B3LYP-D4/C-PCM with no outer waters run on aqueous [Ni(C2H6NO)(H2O)4]⁺, octahedral, triplet, ligand bound by 1 alcohol O and 1 amine N; ligand, in any protonation state: ethanolamine finished: largest harmonic wavenumber = 3828 cm⁻¹
scalar-relativistic PBE0 run on isolated neutral Ba–Ba diatomic system, pair energy minus the sum of the isolated-atom energies, lowest state found (remark: not checked against measurements) finished: interaction energy at a separation of 1.4 Å = 93.97 eV, interaction energy at a separation of 1.5 Å = 68.26 eV, interaction energy at a separation of 1.6 Å = 48.84 eV, interaction energy at a separation of 1.8 Å = 25.39 eV, interaction energy at a separation of 2 Å = 12.97 eV, interaction energy at a separation of 2.2 Å = 6.450 eV
RPBE//r²SCAN+rVV10 run on clean iridium (111) surface, reaction WF5* → WF4* + F* (further dissociation; following WF6 → WF5* + F*; the grafted W is bonded to three Ir of the surface), 1.02 nm² simulation cell (remark: not checked against measurements) finished: forward barrier from the beginning of the reaction path = 0.07 eV, backward reaction barrier = 0.11 eV
scalar-relativistic r²SCAN run on isolated neutral S–As atom pair, pair potential normalized to the Coulomb repulsion of the bare nuclei, lowest electronic state obtained (remark: not checked against measurements) finished: screening function φ(1.8 Å) = -0.000746, screening function φ(2 Å) = -0.00107
r²SCAN run on amorphous InGaZnO_x (In/Ga/Zn molar ratio 1/3/2), O atom (bonded to 2 Ga and 1 Zn; 2.73 Å from the defect) at an O vacancy holding two H (charge 0; as two H on metals; the missing O was bonded to 2 Ga and 1 Zn; nearest metals Ga at 1.7 Å, Zn at 2.0 Å, Ga at 2.0 Å, Ga at 3.1 Å and In at 3.4 Å) (remark: such values missed their lab check; a learned potential made the glass) finished: oxygen-17 quadrupolar coupling C_Q = 4.68 MHz, EFG asymmetry parameter η = 0.67
ωB97X-D3(BJ) run on gaseous GeCl3(OtBu)⁻, doublet, anion of: (tert-butoxy)trichlorogermane finished: q_Hirshfeld(Ge) = 0.30 e, least positive Hirshfeld charge at a single Cl center = -0.36 e, maximum Hirshfeld partial charge among the Cl atoms = -0.26 e, Hirshfeld charge of the tert-butoxy group = -0.33 e, Hirshfeld spin on Ge = 0.42, lowest integrated spin density on a single Cl atom (Hirshfeld partitioning) = 0.08
harmonic transition-state theory on RPBE//rev-vdW-DF2 run on dissociation step H2* → 2H* on the Si-terminated t-MoSi2(112) surface finished: 200 °C forward rate constant, log10(k/s⁻¹) = 2.2, 300 °C forward rate constant, log10(k/s⁻¹) = 3.5, 400 °C forward rate constant, log10(k/s⁻¹) = 4.3, log10 of the reverse rate constant in s⁻¹ at 300 °C, per site at unit coverages = -1.5, log10 of the reactive uptake coefficient per gas-surface collision at T = 300 °C = -8.7
RPBE on r²SCAN geometries run on chlorine-modified silicon (100) (starting surface: clean, p(2×2) asymmetric dimers, amount added: 8.5 atoms/nm²), recoil ejection of SiCl3 from the surface, 1.18 nm² cell, 0 K, initial velocity along the outward normal given to the whole SiCl3 unit, which is anchored by 1 Si-Si bond and whose Si sits 1.35 Å below the top atom (remark: the same calculation in r2SCAN missed its lab check on differences between elements' cohesive energies) finished: unrelaxed removal energy of neutral SiCl3 (all atoms fixed) = 1.91 eV
GGA-PBEsol run on D022 Al3Nb in I4/mmm, D022 structure (remark: not checked against measurements) finished: electron-phonon coupling parameter = 0.0770, electron–phonon transport coupling parameter λ_tr for current along a = 0.0764, λ_tr,c = 0.0892, ω_log = 30.8 meV
r²SCAN run on Ru at the Σ9 (221)[1-10] symmetric tilt grain boundary in bcc Mo, substituting for Mo 2.2 Å from the boundary plane, one solute atom per 0.89 nm² (remark: this method missed its lab check) finished: segregation energy relative to a substitutional site in bulk Mo (negative = favorable segregation) = -0.48 eV
CCSD(T)//ωB97X-D3(BJ) run on the gas-phase dissociative electron attachment e⁻ + SOF2 → SOF + F⁻ (remark: not checked against measurements) finished: thermodynamic energy threshold E_thr at 0 K = 0.64 eV
HSE06 run on V_O + N near the interface of a-Al2O3 on a-InGaZnO4, a-Al2O3 side of interface 1, d = 1.2 Å (remark: one site in one model; this method missed its lab check) finished: a_iso (14N, atom with the most spin, q = 0) = 25.9 MHz
PBEsol + transition-state theory with r²SCAN vibrations run on Al adatom on the Al-terminated (100) surface of CsCl-type OsAl, unreconstructed surface, lowest-energy termination (remark: the same calculation in r2SCAN missed its lab check on pure metals' adatoms) finished: log10 D_defect (cm²/s) at 300 °C = -7.3, log10 of the surface diffusion coefficient for mass transport times layer thickness, δD_s in cm³/s, at 100 °C for the stoichiometric crystal = -34.2, log10 of the surface diffusion coefficient for mass transport times layer thickness, δD_s in cm³/s, at 300 °C for the stoichiometric crystal = -25.3, log10 of the surface diffusion coefficient for mass transport times layer thickness, δD_s in cm³/s, at 400 °C for the stoichiometric crystal = -22.8
r²SCAN+rVV10 run on Pca2₁ Hf0.5Zr0.5O2 with 6.25% Al on cation sites, compensated by vacancies on 1.56% of O sites, ε = -3% (biaxial), (001) film, Hf15Zr15Al2O63 SQS supercell, uniform P reversal along the tetragonal-mediated path finished: volume per cation site (TS) = 31.85 Å3, calculated band gap E_g (at the transition state) = 4.14 eV
transition-state theory on ωB97M-V//r²SCAN+rVV10 run on amorphous SiO2 surface with an OH density of 4.1 nm⁻², reaction O-H* + SiH3Cl → O-SiH2Cl* + H2, 10 Pa gas pressure, 1.45 nm² cell (remark: r2SCAN+rVV10 missed its lab check on sticking probabilities; one patch of a glass that a learned potential made; the slab has a lower form; with estimated vibrations) finished: common logarithm of the net per-site reaction rate in s⁻¹ at 150 °C, competition from other reactions ignored = -8.8, common logarithm of the net per-site reaction rate in s⁻¹ at 250 °C, competition from other reactions ignored = -7.0, common logarithm of the net per-site reaction rate in s⁻¹ at 350 °C, competition from other reactions ignored = -5.8, common logarithm of the net per-site reaction rate in s⁻¹ at 450 °C, competition from other reactions ignored = -4.9
HISS run on one Cl atom replacing one O atom in amorphous In-Ga oxide (In:Ga atomic ratio 1:2), O site, originally CN = 3 with r(O–Ga) = 1.86, 1.87, 2.06 Å (remark: a learned potential made the glass; not checked against measurements; one site in one model; includes a lasting rearrangement of the glass) finished: energy of the oxygen vacancy filling reaction with half a molecule of Cl2 (defect charge 0 unfilled and +1 filled, Fermi level at the conduction band minimum, negative if favoured) = -2.36 eV, energy of the oxygen vacancy filling reaction with half a molecule of Cl2 (defect charge +2 unfilled and +1 filled, Fermi level at the conduction band minimum, negative if favoured) = -2.68 eV
B2GP-PLYP-D3(BJ)//ωB97X-D3(BJ) run on gaseous MoCl2(CO), name: carbonyldichloromolybdenum (remark: the singlet is spin-contaminated, so the true gap may differ much; a ground state's spin is unsure) finished: ΔE_elec(singlet − quintet) = 0.15 eV
ωB97X-D3(BJ) run on oxidative addition (OA) saddle point of the gas-phase reaction RhCl(PF3) + SiH2Cl2 → Rh(SiH2Cl)Cl2(PF3), singlet channel, step 2 out of 2 finished: imaginary frequency magnitude = 137 cm⁻¹, r(Rh–Cl) for the extra bond linking the two reactants = 2.64 angstrom, Rh–Cl Mayer BO (additional inter-reactant bond) = 0.30, Hirshfeld partial charge summed over the first reactant's atoms = 0.04 e
r²SCAN-D4//ωB97X-D3(BJ) run on gas-phase dissociation InCl3(py) → InCl3 + pyridine, py: pyridine (remark: not checked against measurements) finished: BDE at 0 K = 1.43 eV
r²SCAN run on molybdenum monocarbide (MoC) in P-6m2, no. 187, Ru substitutional on C (RuC) finished: Bader charge on Ru = -0.40 e, local magnetic moment on Ru = 0.0 μ_B, relaxation volume ΔV_rel = 14.3 Å3, d_min(Ru-Mo) = 2.28 angstrom, d_min(Ru-C) = 2.33 angstrom
binary-encounter-Bethe (BEB) theory on Hartree-Fock orbitals with an ωB97M-V threshold run on gaseous Nb(NtBu)F2, name: (tert-butylimido)difluoroniobium (remark: not checked against measurements; Hartree-Fock's electronic state may differ from DFT's) finished: total cross section for ionization by electron impact at 70 eV = 17.4 Å², total cross section for ionization by electron impact at 100 eV = 17.5 Å², total cross section for ionization by electron impact at 200 eV = 14.6 Å², total cross section for ionization by electron impact at 500 eV = 8.91 Å², total cross section for ionization by electron impact at 1000 eV = 5.49 Å²
r²SCAN-D4//ωB97X-D3(BJ) run on loss of one Mg atom from Mg(OAc) to give OAc in the gas phase (remark: not checked against measurements) finished: BDE at 0 K = 3.58 eV
ωB97M-V/SMD//B3LYP-D4 run on first intermediate in the aqueous cleavage of the B-N bond of B(OH)2-NHBH2 (a cluster model of boron nitride) by water (helped by H3PO4), 3 further explicit waters, etchant at 1 mol/L, associative path; at this point: adduct finished: Wiberg bond index (WBI) for the B-N bond to the departing group = 0.84, central B atomic charge (IAO) = 0.87 e, IAO charge on the leaving N = -0.80 e
HSE06 run on Cl at N's lattice site in an m-ZrO2(010) stack between TiN(001) electrodes, excess O 5.5 nm⁻², at interface 1 in the electrode's terminating plane, bound to 5 Ti, defect density 9.2×10¹³ per cm² (remark: one site in one model; includes a wider rearrangement of the stack; another form of the defect shifts it differently; only its sign was checked against measurements) finished: change in electron barrier height, ΔΦ_B,n (positive = higher EWF) = -0.05 eV
ωB97M-V//ωB97X-D3(BJ) run on reaction As(NH2)3(g) + e⁻ → As(NH2)2⁻(g) + NH2(g) (remark: not checked against measurements) finished: thermodynamic energy threshold E_thr at 0 K = 2.38 eV
HSE06 run on α-tellurium dioxide, Al interstitial (Al_i) (remark: this charge state isn't settled) finished: d_min(Al–O), q = +3 = 1.74 angstrom, d_min(Al–O), q = +1 = 1.73 angstrom
HSE06 run on IGZO (InGaZnO4) in P2/m, no. 10, P substitutional on O (PO), Ga and Zn ordered in rows, charge 0, spin 1/2, on the O site with 2 Ga and 2 Zn at a mean 2.03 Å, about Cs symmetry, nucleus: In with 6 O at 2.13 to 2.24 Å, 3.44 Å from the atom with the most spin (remark: this charge is never the stable one; the isotropic part lacks core polarization) finished: smallest-magnitude principal component of the indium-115 hyperfine interaction = -34.4 MHz, intermediate-magnitude principal value of the ¹¹⁵In hyperfine tensor = -34.5 MHz, largest-magnitude principal component of the indium-115 hyperfine interaction = -34.7 MHz
transition-state theory on ωB97M-V//PBE0-D3(BJ) run on gas-phase reaction Rh(hfac)(CO)2 + H2 → RhH(CO)2 + Hhfac, hfac: hexafluoroacetylacetonato (remark: not checked against measurements; the saddle lies below the separated products; oxidative addition wasn't searched) finished: log10(k_obs/s⁻¹) under pseudo-first-order conditions, 100 Pa co-reactant, 200 °C = -7.1, log10(k_obs/s⁻¹) under pseudo-first-order conditions, 100 Pa co-reactant, 300 °C = -5.0, log10(k_obs/s⁻¹) under pseudo-first-order conditions, 100 Pa co-reactant, 400 °C = -3.6
one-shot HSE06 on r²SCAN+rVV10 orbitals and geometries run on unsupported 4-cation-layer Hf0.5Zr0.5O2 (111) slab cleaved from the centrosymmetric orthorhombic Pbcn phase, clean slab, Hf and Zr on alternating planes, indexed to a 4.9 × 5.7 × 5.2 Å bulk cell (remark: not checked against measurements; it may have no barrier to the lower form; only metastable; the k-mesh can miss a band edge) finished: higher of the two faces' vacuum levels minus the valence band edge energy = 7.79 eV, ionisation energy I measured to the lower of the slab's two vacuum levels = 7.67 eV, depth of the conduction band minimum below the higher of the two surface vacuum levels = 2.29 eV, electron affinity relative to the lower of the film's two vacuum levels = 2.17 eV, calculated band gap E_g (counting any surface states) = 5.50 eV
RPBE run on C at the Mo(001)/TiN(001) coincidence interface, solute coverage 1 atom per 0.79 nm², 8:9 coincidence cell, 45° rotation, TiN strained -0.7% and -0.7% (remark: the same calculation in r2SCAN missed its lab check; an idealized interface, with no sites tried inside the TiN) finished: Rice-Wang embrittlement energy per solute atom, signed negative for embrittlers and positive for cohesion enhancers, solute ending up on the Mo fracture surface = -0.47 eV
PBEsol ΔSCF on r²SCAN+rVV10 geometries run on fluorinated (-111) face of monoclinic-phase HfO2 carrying 18.3 fluorine atoms per square nanometer, surface Hf atom (bonded to 3 O and 4 F, and to N of the adsorbate; 2.1 Å below the adsorbate-free surface's top heavy atom) beside intact adsorbed pyridine, θ = 0.76 nm⁻² (remark: its lab check passed, but had no case like this; the surface is metastable, as it has a lower form; its calibration, in a metal, may not carry over; a bond of the surface opens; less sure for a transition metal in a compound) finished: BE(Hf 4f7/2) relative to E_vac of the surface prior to adsorption (single-line experimental calibration) = 24.14 eV
RPBE//rev-vdW-DF2 run on reaction Rh(CH2CHCH2)3* → Rh(CH2CHCH2)2* + CH2CHCH2* on Si-terminated MnP-type RhSi(011) (axes b < a < c) (remark: this method puts whole depositions too far uphill) finished: reaction energy E_rxn, non-interacting separate adsorbates = -1.60 eV